Crystal; Symmetry; System; Method; Remark; Result
gaseous InMe2(OSiH3); -; name: dimethyl(siloxo)indium; G0W0@ωB97X-D3(BJ)//ωB97X-D3(BJ); not checked against measurements; "binding energy of occupied level 8, counted from the highest, with levels of like energy grouped 14.5 eV; binding energy of occupied level 9, counted from the highest, with levels of like energy grouped 17.2 eV; binding energy of occupied level 10, counted from the highest, with levels of like energy grouped 22.0 eV; binding energy of occupied level 11, counted from the highest, with levels of like energy grouped 22.0 eV; binding energy of occupied level 12, counted from the highest, with levels of like energy grouped 24.4 eV; binding energy of occupied level 13, counted from the highest, with levels of like energy grouped 24.8 eV"
a-In–Ga–Zn–O with cation ratio In:Ga:Zn = 4:1:1; -; "O atom (bonded to 1 In and 3 Zn; 2.69 Å from the defect) at an O vacancy (charge +2; the missing O was bonded to 3 In and 2 Zn; nearest metals In at 2.3 Å, Zn at 2.5 Å, In at 2.5 Å, Zn at 2.5 Å and In at 2.6 Å)"; r²SCAN; "not checked against measurements; a learned potential made the glass; includes a lasting rearrangement of the glass; without the cell's charged background, about 0.2 eV higher per unit of positive charge; with the core hole its sign may differ"; "initial-state oxygen 1s core-electron binding energy minus its mean value in the film without defects 0.13 eV; initial-state chemical shift of the O 1s XPS binding energy from the same atom's defect-free value 0.38 eV"
TaAl3 (tantalum trialuminide); I4/mmm, no. 139; (101) cleavage, D0₂₂ lattice, cleaved along a stepped path, 5.04 Å by 7.40 Å cell, included angle 73°; RPBE on rescaled r2SCAN geometries; "not checked against measurements; may be of another magnetic state"; relaxed cleavage energy (sum over both faces, most stable structure found in r2SCAN) 3.47 J/m2
P on In's site near the interface of pseudomorphic In0.5Ga0.5As on InP(001); -; 3.8 Å into the InP from interface 1, at a site bonded to 4 P; HSE06; "one site in one model; one charge is only metastable; this method missed its lab check; includes rebonding"; "ET,vert(-1→0) − EV(In0.5Ga0.5As) 0.85 eV; structural relaxation energy after vertical charging, q = -1 to q = 0 0.41 eV; mass-weighted structural difference between the equilibrium geometries in charge states 0 and -1 10.4 amu^½ Å"
the reaction H2O* + O* → 2 OH* on Ru(10-15) precovered with 8.9 O per nm²; -; 1.35 nm² cell; harmonic transition-state theory on RPBE//rev-vdW-DF2; "the layer rearranges into a higher form than its reference, and a lower one may exist; the search may have missed a lower arrangement of the layer"; "200 °C forward rate constant per site at unit coverages, log10(k/s⁻¹) 8.8; 300 °C forward rate constant per site at unit coverages, log10(k/s⁻¹) 9.5; 400 °C forward rate constant per site at unit coverages, log10(k/s⁻¹) 10.0; 300 °C reverse rate constant per site at unit coverages, log10(k/s⁻¹) 7.5"
TiSi2 (titanium disilicide); Fddd, no. 70; calcium atom occupying a titanium lattice site, chemical-potential range limited by precipitation of the pure elements or by vacancies forming spontaneously, without other compounds as competing phases; RPBE on r2SCAN geometries; not checked against measurements; "dissolution energy of Ca from bulk Ca (Ti-rich) 3.52 eV; dissolution energy of Ca from bulk Ca (Si-rich) 1.97 eV"
GaP (gallium phosphide); -; tellurium atom occupying a phosphorus lattice site next to a phosphorus vacancy, charge +1, spin 1/2, about C1 symmetry, nucleus: Ga with 3 P at 2.36 to 2.44 Å and 1 Ga at 2.70 Å, 3.74 Å from the atom with the most spin; DD-PBE0 on HSE06 geometries; this charge is never the stable one; net spin within the atom's Voronoi cell 0.054 electrons
amorphous Ga-Zn mixed oxide with a molar Ga-to-Zn ratio of 5:1; -; "Zn atom (bonded to 4 O; 3.80 Å from the defect) at an O vacancy holding one H (charge -1; as H on metal; the missing O was bonded to 3 Ga; nearest metals Ga at 1.8 Å, Ga at 1.8 Å, Ga at 2.5 Å, Ga at 3.4 Å and Ga at 3.7 Å)"; r²SCAN; "such values missed their lab check; a learned potential made the glass; metals trap two of the electrons"; "⁶⁷Zn quadrupolar coupling constant C_Q 48.9 MHz; asymmetry ηQ of the quadrupole coupling tensor 0.33"
clean (110)-oriented GaAs surface; -; "C atom (bonded to O and 2 C; one of 2 alike) of intact adsorbed acetylacetone (enol), adsorbate coverage of 0.74 per nm²"; r2SCAN ΔSCF on r2SCAN+rVV10 geometries; "not checked against measurements; less sure, as electrons probably drifted into a level that the hole pulls down"; "C 1s core-level shift (CLS) vs. C bonded to O and 2 C in gas-phase Hacac (C–O 1.25 Å, C–C 1.43–1.50 Å) -0.98 eV; final-state (screening) part of the C 1s shift (relative to C bonded to O and 2 C in gaseous Hacac, C-O 1.25 Å, C-C 1.43 to 1.50 Å) -2.65 eV"
bixbyite In2O3; Ia-3; Ba on In's site, S6-symmetric In site, charge -1, no free-carrier scattering, 1e20 defects/cm³; HSE06 (partly with r2SCAN force constants) + T-matrix and Boltzmann transport; "the same calculation in r2SCAN missed its lab check on dopants that give free carriers; the defect's scattering is probably a little low; rough, as an atom is too loosely held to be harmonic"; "lattice thermal conductivity at 300 K with a boundary scattering length of 20 nm 3.41 W/mK; lattice thermal conductivity at 300 K with a boundary scattering length of 100 nm 5.29 W/mK; lattice thermal conductivity at 300 K with a boundary scattering length of 1000 nm 8.24 W/mK"
wurtzite GaN; P63mc; Sc on Ga's site next to Si on Ga's site, charge +1, C1 symmetry, local vibrational mode: the 3rd highest of 7, mainly a stretch of N-Si; HSE06 at r2SCAN's lattice; may lie within the host's longitudinal optical band; wave number within the harmonic approximation 779 cm^-1
O vacancy in the near-interface region of amorphous Al2O3 on a single WSe2 layer; -; within a-Al2O3, 3.8 Å beyond interface 2, first shell of 3 Al; TASK; "one site in one model; a nearby site is lower; a lower state of another sort isn't counted; not converged with the cell's size; a lower structure may be missing; the same calculation in HSE06 missed its lab check"; effective correlation energy U_eff at charge state +1 -0.97 eV
amorphous In-Ga oxide (In:Ga = 1:1); -; O atom (bonded to 1 In and 2 Ga at 1.86 to 2.17 Å), defect-free, quenched sample 5; LAK on r2SCAN geometries; "such values missed their lab check; a learned potential made the glass"; ¹⁷O quadrupole coupling constant (C_Q) 4.17 MHz
Zn_5 cluster on 1L-MoSe2; -; no reaction with the surface; rev-vdW-DF2; "the same calculation in r2SCAN+rVV10 missed its lab check; a larger cell may hold a lower, longer shape"; energy of the heaped or upright form relative to the flat-lying form 0.07 eV
GaAs:Ca (F-43m, [Ca] = 1.4×10²¹ cm⁻³, 6.25% of the Ga sublattice); -; periodic dopants in charge state q = 0, undoped lattice parameters from r2SCAN, w/o SOC; r²SCAN; not checked against measurements; free-hole-to-acceptor ratio p/NA 1
hexagonal La2O3; P-3m1; Zn on La's site, charge +1, spin 1, about Cs symmetry, nucleus: Zn with 4 O at 2.00 to 2.09 Å, part of the defect, 3.34 Å from the atom with the most spin; HSE06; a lower, rearranged state exists; "quadrupole coupling constant of ⁶⁷Zn 21.7 MHz; asymmetry of the EFG tensor 0.11; net spin within the atom's Voronoi cell -0.005 electrons; s-projected spin magnetization within the atom's PAW sphere -0.001 electrons; p-orbital spin population in the atom's PAW sphere -0.002 electrons; integrated d spin density inside the atomic PAW sphere 0.001 electrons"
(10-10)-oriented β-Si3N4 with 4.5 NH2 and 4.5 NH surface species per nm²; -; "band of the Hf-Cl stretch of Cl bonded to Hf (mixed with the wag of NH2 bonded to Si; the higher in wavenumber of 2 such; 2 modes per cell) at the reacting site after the step N-H* + HfCl4 → N-HfCl3* + HCl, supercell cross-section 1.3 nm²"; PBEsol; "not checked against measurements; the product may have lower forms; less sure, as it couples to atoms that were held"; per-cell infrared absorption intensity for light polarized normal to the surface 31 km/mol
rutile titanium dioxide; P4_2/mnm, no. 136; ruthenium atom occupying a titanium lattice site, charge +3, spin 1/2, about Cs symmetry, nucleus: O with 1 Ru at 1.74 Å and 2 Ti at 2.19 to 2.20 Å, 1.74 Å from the atom with the most spin; DD-PBE0 on HSE06 geometries; -; "isotropic hyperfine parameter a for ¹⁷O -0.28 MHz; A_dip(¹⁷O) (A∥ = A_iso + 2A_dip) 0.23 MHz; quadrupolar coupling constant χ of oxygen-17 -2.71 MHz; net spin within the atom's Voronoi cell -0.009 electrons"
amorphous In-Zn mixed oxide with a molar In-to-Zn ratio of 2:1; -; "O atom (bonded to 3 In and 1 Zn; 3.06 Å from the defect) at interstitial H (charge -1; as H on metal; nearest metals In at 1.9 Å, In at 2.0 Å, In at 2.2 Å, In at 3.0 Å and Zn at 3.3 Å)"; HSE06 on r2SCAN geometries; "such values missed their lab check; a learned potential made the glass; usually not the lowest form at this charge; includes a lasting rearrangement of the glass; the sign means little, as η is near 1"; ¹⁷O quadrupole coupling constant (C_Q) -3.22 MHz
O vacancy near the SiO2/polar-GaN interfaces; -; 2.8 Å into the amorphous SiO2 from interface 2, the N face, (000-1), of GaN against SiO2, total charge 0, reaction: Si-Si + H2 → Si-H + H-Si; RPBE; "one path at one site in one model; not checked against measurements"; "initial-state energy on the reaction path, measured from the bare neutral site and isolated H2 0.21 eV; apparent reaction barrier measured from the isolated neutral site and gaseous H2 1.65 eV; energy of the final state with respect to the neutral site plus free H2 -0.63 eV"
a-In–Ga–Zn–O with cation ratio In:Ga:Zn = 1:2:1; -; Ga atom (bonded to 4 O at 1.82 to 1.88 Å), melt-quench model no. 5, without defects; LAK on r2SCAN geometries; "such values missed their lab check; a learned potential made the glass"; ⁷¹Ga quadrupole coupling constant (C_Q) 16.2 MHz
AlN (aluminum nitride); -; hafnium atom occupying an aluminum lattice site next to a sulfur atom occupying a nitrogen lattice site, charge 0, spin 1, about C3v symmetry, nucleus: Al with 3 N at 1.85 to 1.87 Å and 1 S at 2.19 Å, 3.76 Å from the atom with the most spin, mean of 3 alike; HSE06; the isotropic part lacks core polarization; "²⁷Al Fermi contact coupling A_iso 25.2 MHz; ²⁷Al dipolar hyperfine coupling b (A∥ = a_iso + 2b) 1.96 MHz"
SiH3Cl adsorbed on Si-terminated tetragonal WSi2(112) precovered with 4.0 N(CH3)2 per nm²; -; 1.24 nm² cell; rev-vdW-DF2; this method missed its lab check on clean surfaces; "adsorbate binding energy (negative = attractive) -0.31 eV; ΔΔE_ads vs. clean surface (positive = weaker binding) 0.03 eV"
CuAu-I ordered InGaAs2; P-4m2; vacancy of Ga next to interstitial H, In and Ga in alternate (001) planes (the real alloy is mostly random), charge -2, Cs symmetry; r²SCAN; -; "H–As bond length at the defect (64-site supercell, single k-point) 1.508 Å; net μ_spin 0 μ_B"